Task: estimate the r²SCAN+rVV10 result for Sn₃Te₂Se (space group P3m1, #156).
Answer: crystallographic density D_x 6.34 g/cm3, energy relative to competing phases 19 meV/atom and cohesive energy (E_coh) 3.35 eV per atom

Task: estimate the optB86b-vdW result for the cesium sodium bromide CsNa₈Br (space group Amm2, #38).
Answer: crystallographic density D_x 1.65 g/cm3 and total density of states (TDOS) at E_F 0.473 per eV per atom

Task: estimate the r²SCAN+rVV10 result for the tin fluoride SnF₃ (space group R-3, #148).
Answer: crystallographic density D_x 4.61 g/cm3, energy relative to competing phases 35 meV/atom and cohesive energy (E_coh) 4.10 eV per atom

Q: What does r²SCAN+rVV10 give for the magnesium hafnium nitride Mg₂HfN₂ (space group R-3m, #166)?
A: The crystallographic density D_x is 6.34 g/cm3, the energy relative to competing phases is 107 meV/atom, the cohesive energy (E_coh) is 5.27 eV per atom and the total density of states (TDOS) at E_F is 0.14 per eV per atom.

Task: estimate the r2SCAN result for the hafnium zirconium carbide Hf₁₄Zr₂C₉ (space group R-3m, #166).
Answer: crystallographic density D_x 11.64 g/cm3, energy relative to competing phases 19 meV/atom, cohesive energy (E_coh) 7.63 eV per atom and total density of states (TDOS) at E_F 0.32 per eV per atom

Q: What does r2SCAN give for La4Ir6O19 (space group I23)?
A: The crystallographic density D_x is 8.98 g/cm3, the energy relative to competing phases is 19 meV/atom and the cohesive energy (E_coh) is 5.78 eV per atom.

Q: What does r²SCAN+rVV10 give for the neodymium bismuth oxide Nd₃Bi₂O₂ (space group I4/mmm, #139)?
A: The crystallographic density D_x is 8.46 g/cm3, the energy relative to competing phases is 100 meV/atom and the total density of states (TDOS) at E_F is 0.36 per eV per atom.

Task: estimate the r2SCAN result for epsilon-Ti₂N (space group P4₂/mnm, #136).
Answer: crystallographic density D_x 4.95 g/cm3, energy relative to competing phases -52 meV/atom, cohesive energy (E_coh) 6.18 eV per atom and total density of states (TDOS) at E_F 0.45 per eV per atom
As measured, it has a density of 4.913 g/cm³ (X-ray density).

Task: estimate the r²SCAN+rVV10 result for the silver aluminum selenide AgAlSe₂ (space group P2₁2₁2₁, #19).
Answer: crystallographic density D_x 4.98 g/cm3, energy relative to competing phases 21 meV/atom and cohesive energy (E_coh) 3.77 eV per atom
As measured, AgAlSe2 (chalcopyrite, I-42d) has a density of 5.07 g/cm³ (X-ray).

Task: estimate the r2SCAN result for CuBS₂ (space group Pca2₁, #29).
Answer: crystallographic density D_x 4.08 g/cm3, energy relative to competing phases -12 meV/atom and cohesive energy (E_coh) 4.44 eV per atom

Task: estimate the r²SCAN+U+rVV10 result for KMnZrF7 (space group C2/m).
Answer: crystallographic density D_x 3.72 g/cm3 and energy relative to competing phases 8 meV/atom

Q: What does r²SCAN+U give for MnRh2O4 (space group Pnma)?
A: The crystallographic density D_x is 7.43 g/cm3 and the energy relative to competing phases is 56 meV/atom.

Task: estimate the r²SCAN+rVV10 result for the barium nitride BaN₂ (space group C2/c, #15).
Answer: crystallographic density D_x 5.02 g/cm3, cohesive energy (E_coh) 4.70 eV per atom and total density of states (TDOS) at E_F 0.224 per eV per atom

Task: estimate the r²SCAN+rVV10 result for CaCd3O4 (space group Pm-3m).
Answer: crystallographic density D_x 7.03 g/cm3, energy relative to competing phases 1 meV/atom and cohesive energy (E_coh) 4.02 eV per atom

Q: What does r2SCAN give for the lanthanum yttrium tin oxide LaYSn₂O₇ (space group Imma, #74)?
A: The crystallographic density D_x is 6.50 g/cm3, the energy relative to competing phases is 5 meV/atom and the cohesive energy (E_coh) is 5.96 eV per atom.

Q: What does r2SCAN give for spinel Co₂ZnO₄?
A: The crystallographic density D_x is 6.27 g/cm3, the energy relative to competing phases is -58 meV/atom and the cohesive energy (E_coh) is 4.68 eV per atom.

Q: What does r2SCAN give for CaCu₂Al intermetallic (space group R-3m, #166)?
A: The crystallographic density D_x is 4.19 g/cm3, the energy relative to competing phases is -9 meV/atom, the cohesive energy (E_coh) is 3.65 eV per atom and the total density of states (TDOS) at E_F is 0.39 per eV per atom.

Task: estimate the r2SCAN result for Sr3Ir2O8 (space group P-62c).
Answer: crystallographic density D_x 6.99 g/cm3, energy relative to competing phases 11 meV/atom and cohesive energy (E_coh) 5.24 eV per atom

Task: estimate the r2SCAN result for the lithium barium iridium fluoride LiBaIrF₆ (space group P-31c, #163).
Answer: crystallographic density D_x 5.37 g/cm3, energy relative to competing phases 72 meV/atom and cohesive energy (E_coh) 4.58 eV per atom

Task: estimate the HSE06 result for RuOs₃Al₁₂ intermetallic (space group Pmm2, #25).
Answer: crystallographic density D_x 6.77 g/cm3 and energy relative to competing phases 25 meV/atom

Task: estimate the r2SCAN result for the rubidium gold sulfide RbAuS (space group Cmcm, #63).
Answer: crystallographic density D_x 5.70 g/cm3 and energy relative to competing phases -27 meV/atom

Task: estimate the r2SCAN result for the thallium vanadium oxide Tl₃VO₄ (space group P6₃, #173).
Answer: crystallographic density D_x 7.03 g/cm3, energy relative to competing phases -42 meV/atom and cohesive energy (E_coh) 4.47 eV per atom

Task: estimate the r²SCAN+rVV10 result for PbSiF₆ (space group P2/c, #13).
Answer: crystallographic density D_x 6.06 g/cm3, energy relative to competing phases 18 meV/atom and cohesive energy (E_coh) 4.80 eV per atom

Q: What does r²SCAN+rVV10 give for the strontium lead telluride SrPb₄Te₅ (space group R-3m, #166)?
A: The crystallographic density D_x is 7.42 g/cm3, the energy relative to competing phases is 7 meV/atom and the cohesive energy (E_coh) is 3.48 eV per atom.